alpha-cristobalite SiO$_2$ (101) surface carrying 4.9 × 10¹⁴ single silanols/cm², band of the umbrella of CH3 bonded to C (6 modes per cell) at the reacting site after the step O-H* + Hf(OiPr)4 → O-Hf(OiPr)3* + iPrOH, A$_{cell}$ = 1.6 nm²; r²SCAN+rVV10 (remark: such values missed their lab check in r2SCAN+rVV10; the product may have lower forms); intensity-weighted band centre (harmonic) 1387 cm^-1
(0001) surface of β-Si$_3$N$_4$ bearing 6.0 NH$_2$ and 6.0 NH per square nanometer, band of the antisymmetric N-H stretch of weakly hydrogen-bonded NH2 bonded to Si (2 modes per cell) at the reacting site after the step Ru(dmbd)(CO)3 → Ru(dmbd)(CO)2* + CO (dmbd = 2,3-dimethylbutadiene), A$_{cell}$ = 1.5 nm²; rev-vdW-DF2 (remark: such values missed their lab check in r2SCAN+rVV10; the product may have lower forms); intensity-weighted band centre (harmonic) 3517 cm^-1
bare Rh(111) surface, band of the skeletal bend at CH bonded to two C and Ru (mixed with the skeletal bend at Ru bonded to five C and three Rh; bend of CH bonded to two C and Ru; the higher in wavenumber of 2 such; 2 modes per cell) at the reacting site after the step RuCp2 → Ru(C5H5)* + C5H5*, A$_{cell}$ = 1.0 nm²; r²SCAN+rVV10 (remark: such values missed their lab check in r2SCAN+rVV10; the product may have lower forms); intensity-weighted band centre (harmonic) 826 cm^-1
InGaZnO$_4$ (amorphous, surface OH: 6.9 nm⁻²), band of the rock of CH3 bonded to C (the 2nd highest in wavenumber of 4 such; one mode per cell) at the reacting site before the step O-AlMe(OiPr)* + H2O → O-Al(OH)(OiPr)* + CH4 (earlier: AlMe2(OiPr) monomer binds at O-H and loses Me as CH4), A$_{cell}$ = 1.2 nm²; GGA-PBEsol (remark: such values missed their lab check in r2SCAN+rVV10; one small patch, and a learned potential made the glass); harmonic frequency 1094 cm^-1
clean α-Al$_2$O$_3$(0001) surface, band of the antisymmetric C-H stretch of CH3 bonded to Si (5 modes per cell) at the reacting site after the step SiMe3Cl → SiMe3* + Cl*, A$_{cell}$ = 1.4 nm²; r²SCAN+rVV10 (remark: such values missed their lab check in r2SCAN+rVV10; other bonds also changed, which the equation doesn't show; the product may have lower forms); intensity-weighted band centre (harmonic) 3108 cm^-1; anharmonicity-corrected wavenumber (Morse model) 2979 cm^-1; harmonic wavenumber ν̃ of the deuterated analogue (D instead of H) 2298 cm^-1
O/Ru(0001) at θ = 1/4 ML, hcp hollow sites, (2×2), band of the rock of CH2 bonded to C and two Ru (one mode per cell) at the reacting site after the step ZnEt2 → ZnEt* + Et*, A$_{cell}$ = 1.0 nm²; GGA-PBEsol (remark: such values missed their lab check in r2SCAN+rVV10; the product may have lower forms); harmonic frequency 500 cm^-1
zinc-blende GaAs (F-43m), B on Ga's site next to Te on As's site, charge +1, C3v symmetry, local vibrational mode: the 2nd highest of 2; HSE06 at r²SCAN's lattice; ω$_{harm}$ (64-site cell, 1 k-point) 447 cm^-1
wurtzite ZnO (P63mc), S on O's site next to a vacancy of O, charge 0, Cs symmetry, local vibrational mode: the 3rd highest of 3, in a phonon gap; RPBE at r²SCAN's lattice (remark: its lab check passed, but had no case like this); harmonic vibrational frequency 347 cm^-1
bare Mo(110) surface, band of the antisymmetric C-H stretch of CH3 bonded to three Mo (the lower in wavenumber of 2 such; one mode per cell) at the reacting site after the step NMe2* → NMe* + CH3* (earlier: NMe2 is adsorbed alone), A$_{cell}$ = 1.1 nm²; GGA-PBEsol (remark: such values missed their lab check in r2SCAN+rVV10; the product may have lower forms); harmonic frequency 2656 cm^-1
β-SiC, hydrogen interstitial complexed with a silicon vacancy defect, 3C polytype, charge -1, C3v symmetry, local vibrational mode: the highest of 2, mainly a stretch of C-H; HSE06 at r²SCAN's lattice; harmonic vibrational frequency 3025 cm^-1
cubic InP (F-43m, cubic), phosphorus on the indium site complexed with a magnesium dopant on an indium site, charge -1, C1 symmetry, local vibrational mode: the highest of 14 found about its light atoms; HSE06 at r²SCAN's lattice (remark: further local modes may be missing); ω$_{harm}$ (64-site cell, 1 k-point) 430 cm^-1
bare Al(111), band of the rock of CH3 bonded to Si (the lower in wavenumber of 2 such; 3 modes per cell) at the reacting site after the step SiMe3* → SiMe2* + Me* (earlier: SiMe3(NMe2) dissociates at its bond to NMe2), 1.1 nm² cell; rev-vdW-DF2 (remark: such values missed their lab check in r2SCAN+rVV10; the product may have lower forms); intensity-weighted band centre (harmonic) 740 cm^-1
wurtzite AlN, hydrogen interstitial complexed with a carbon dopant on a nitrogen site, charge +4, C1 symmetry, local vibrational mode: the 3rd highest of 4, a bend or wag of H across its bond to C; RPBE at r²SCAN's lattice (remark: the structure may be metastable in r2SCAN); harmonic vibrational frequency 1122 cm^-1
HfZrO4 (Pc), N on O's site next to Si on Hf's site, polar orthorhombic phase, Hf and Zr in alternate (001) planes, charge +2, at a 4-fold site of O, C1 symmetry, local vibrational mode: the 3rd highest of 4, mainly a stretch of O-Si; HSE06 at r²SCAN's lattice (remark: its lab check passed, but had no case like this); harmonic vibrational frequency 868 cm^-1
bare (10-10) surface of GaN, band of the antisymmetric C-H stretch of CH3 bonded to N (4 modes per cell) at the reacting site after the step SiMe3(NMe2) → SiMe3* + NMe2*, A$_{cell}$ = 1.0 nm²; rev-vdW-DF2 (remark: the product may have lower forms); intensity-weighted band centre (harmonic) 2898 cm^-1
fully OH-passivated Si(111) (one group on each first-layer atom), band of the torsion of OH bonded to Si (2 modes per cell) at the reacting site after the step O-H* + HfCl4 → O-HfCl3* + HCl, A$_{cell}$ = 1.2 nm²; r²SCAN+rVV10 (remark: an idealized termination; the product may have lower forms); intensity-weighted band centre (harmonic) 497 cm^-1; harmonic wavenumber ν̃ of the deuterated analogue (D instead of H) 353 cm^-1
A-La$_2$O$_3$, oxygen interstitial complexed with an oxygen interstitial, charge -2, at a 6-fold site of O, C1 symmetry, local vibrational mode: the 2nd highest of 6, mostly of atoms other than the defect's O and O; HSE06 at r²SCAN's lattice (remark: its lab check passed, but had no case like this); ω$_{harm}$ (70-site cell, 1 k-point) 600 cm^-1
HfO2 (Pca21), interstitial O next to interstitial O, charge 0, at a 3-fold site of O, C1 symmetry, local vibrational mode: the highest of 2, mainly a stretch of O-O; r²SCAN (remark: its lab check passed, but had no case like this); harmonic vibrational frequency 940 cm^-1; ω$_{harm}$ (¹⁸O substituted for ¹⁶O at both defect O atoms) 919 cm^-1; harmonic LVM frequency (¹⁸O instead of ¹⁶O on one atom 1.46 Å away from the defect oxygen) 910 cm^-1
bare W(110), band of the rock of CH3 bonded to C (4 modes per cell) at the reacting site after the step Ru(dmbd)(CO)3 → Ru(dmbd)(CO)2* + CO* (dmbd = 2,3-dimethylbutadiene), 1.1 nm² cell; GGA-PBEsol (remark: such values missed their lab check in r2SCAN+rVV10; the product may have lower forms); intensity-weighted band centre (harmonic) 978 cm^-1
Ir(111), with a quarter layer of O in fcc hollows (2×2), band of the antisymmetric deformation of CH3 bonded to C (mixed with the bend of CH bonded to two C and Ru; 2 modes per cell) at the reacting site after the step Ru(EtCp)2 → C14H17Ru* + H* (Ru(EtCp)2 dissociates at a C-H bond of an ethyl's CH3), 1.0 nm² cell; rev-vdW-DF2 (remark: such values missed their lab check in r2SCAN+rVV10; the product may have lower forms); intensity-weighted band centre (harmonic) 1437 cm^-1
cubic Sc$_2$O$_3$ (Ia-3, cubic), scandium vacancy defect complexed with a nitrogen dopant on an oxygen site, charge +4, C1 symmetry, local vibrational mode: the highest of 5 found about its light atoms; PBEsol at r²SCAN's lattice (remark: its lab check passed, but had no case like this); harmonic vibrational frequency 1491 cm^-1
Ge(100)-(2×1) with coadsorbed SH and H (one pair per dimer, all SH along one edge of the dimer row), band of the S-H stretch of SH bonded to Ge (mixed with the S-H stretch of weakly hydrogen-bonded SH bonded to Ge; 2 modes per cell) at the reacting site before the step S-H* + Hf(NMe2)4 → S-Hf(NMe2)3* + HNMe2, A$_{cell}$ = 1.3 nm²; r²SCAN+rVV10; intensity-weighted band centre (harmonic) 2628 cm^-1; harmonic wavenumber ν̃ of the deuterated analogue (D instead of H) 1887 cm^-1
cubic AlAs, silicon dopant on an aluminum site complexed with a carbon dopant on an arsenic site, charge 0, C3v symmetry, local vibrational mode: the 2nd highest of 5 found about its light atoms, 2-fold degenerate; r²SCAN (remark: further local modes may be missing); harmonic vibrational frequency 557 cm^-1; ω$_{harm}$ (64-site cell, 1 k-point) 556 cm^-1; harmonic vibrational frequency with silicon-30 substituted for the defect's silicon-28 atom 556 cm^-1; harmonic LVM frequency (defect carbon as ¹³C instead of ¹²C) 539 cm^-1
2H-WS2 (P63/mmc), C on S's site next to a vacancy of W, 2H polytype, at the measured lattice, charge -2, C1 symmetry, local vibrational mode: the 3rd highest of 4; GGA-PBEsol; harmonic vibrational frequency 518 cm^-1
zinc-blende Si$_{0.5}$Ge$_{0.5}$, oxygen interstitial complexed with the fluorine interstitial, an ordered alloy, charge +1, Cs symmetry, local vibrational mode: the 2nd highest of 5, mainly a stretch of Si-F; RPBE at r²SCAN's lattice; ω$_{harm}$ (64-site cell, 1 k-point) 645 cm^-1
zinc-blende ZnS(110), with one H2S for each top Zn, a third of them split into SH and H, band of the wag of SH2 bonded to Zn (mixed with the rock of SH2 bonded to Zn; the lower in wavenumber of 2 such; 2 modes per cell) at the reacting site before the step S-H* + HfCl4 → S-HfCl3* + HCl, 1.2 nm² cell; rev-vdW-DF2; intensity-weighted band centre (harmonic) 511 cm^-1
zinc-blende GaP, oxygen dopant on a phosphorus site complexed with an oxygen dopant on a phosphorus site, charge -2, C1 symmetry, local vibrational mode: the 3rd highest of 5, shared by the defect's O and O; PBEsol at r²SCAN's lattice (remark: the cell may be too small); ω$_{harm}$ (64-site cell, 1 k-point) 445 cm^-1